Simulation summary

- cubic LaAlO<sub>3</sub>, -3% uniaxial strain parallel to [111]: DFT (LDA) energy relative to the unstrained structure 12.69 meV atom⁻¹, uniaxial stress (tension positive) -13.04 GPa
- Sn3Si2 (Cm), -2% biaxial strain in the (001) plane: SevenNet-0 (machine-learned potential) energy relative to the unstrained structure 4.454 meV atom⁻¹, half-trace of the in-plane stress tensor (compression negative) -1.189 GPa
- AgCu<sub>4</sub>NiSn<sub>2</sub> (Amm2), (100) in-plane biaxial strain of +1%: MACE-MPA-0 (machine-learned potential) energy relative to the unstrained structure 1.096 meV atom⁻¹, half-trace of the in-plane stress tensor (compression negative) 1.131 GPa
- InSe, nanosheet, in-plane strain: -0.5%, biaxial: AM05 energy relative to the unstrained structure 0.366 meV atom⁻¹, mean in-plane 2D stress (positive = tensile) -0.340 N/m
- ordered GeS<sub>0.5</sub>Te<sub>0.5</sub> (Cm), +2.4% uniaxial strain parallel to [100]: SevenNet-0 (machine-learned potential) (remark: doubtful: it relaxed to a cell whose proportions differ from the given one's by over 8%) energy relative to the unstrained structure 1.198 meV atom⁻¹, uniaxial stress (tension positive) 0.510 GPa
- In4PAs2Sb (Cm), -0.75% biaxial strain in the (001) plane: MACE-MPA-0 (machine-learned potential) energy relative to the unstrained structure 0.726 meV atom⁻¹, half-trace of the in-plane stress tensor (compression negative) -0.513 GPa
- Cd<sub>2</sub>ZnS<sub>2</sub>Se (P3m1), +3.6% uniaxial strain parallel to [11-20]: DFT-PBE energy relative to the unstrained structure 5.109 meV atom⁻¹, uniaxial stress (tension positive) 1.883 GPa
- SnGeSe2 (R-3m), -0.75% uniaxial strain along [1-100]: DFT-PBE energy relative to the unstrained structure 0.316 meV atom⁻¹, uniaxial stress (tension positive) -0.528 GPa
- K<sub>4</sub>InTaCl<sub>12</sub> (R-3m), (0001) in-plane biaxial strain of -1.5%: DFT-PBEsol energy relative to the unstrained structure 1.692 meV atom⁻¹, half-trace of the in-plane stress tensor (compression negative) -0.436 GPa
- Ir<sub>4</sub>CoCu<sub>4</sub>Al<sub>7</sub> (Cmm2), (100) biaxial strain, ε<sub>∥</sub> = -2.25%, ε<sub>⊥</sub> = 0: MACE-MPA-0 (machine-learned potential) energy relative to the unstrained structure 19.26 meV atom⁻¹, half-trace of the in-plane stress tensor (compression negative) -10.82 GPa
- HfSSe, sheet, +0.5% biaxial strain in its plane: DFT (LDA) energy relative to the unstrained structure 0.259 meV atom⁻¹, mean in-plane 2D stress (positive = tensile) 0.475 N/m
- Nb<sub>4</sub>CN<sub>3</sub> (P-3m1), (11-20) in-plane biaxial strain of -0.8%: PET-MAD-S 1.6 (machine-learned potential) energy relative to the unstrained structure 2.521 meV atom⁻¹, half-trace of the in-plane stress tensor (compression negative) -4.696 GPa
- GeBiSbTe4, 2D slab, +3% uniaxial strain along the shortest lattice vector: SevenNet-l3i5 (machine-learned potential) energy relative to the unstrained structure 3.259 meV atom⁻¹, uniaxial membrane stress (negative in compression) 1.503 N/m
- ordered Ge<sub>0.5</sub>Si<sub>0.5</sub>C (P3m1), (11-20) in-plane biaxial strain of +2.4%: DFT-PBEsol (remark: doubtful) energy relative to the unstrained structure 19.55 meV atom⁻¹
- AlPS<sub>4</sub> (I222), (001) in-plane biaxial strain of +2.4%: MACE-MPA-0+D3(BJ) (machine-learned potential) (remark: doubtful: it relaxed to a cell whose proportions differ from the given one's by over 8%) energy relative to the unstrained structure 5.260 meV atom⁻¹, half-trace of the in-plane stress tensor (compression negative) 1.436 GPa
- SbVSe<sub>2</sub>Te<sub>2</sub> (P2/m), (100) in-plane biaxial strain of +2%: DFT-PBEsol (remark: doubtful) energy relative to the unstrained structure 5.756 meV atom⁻¹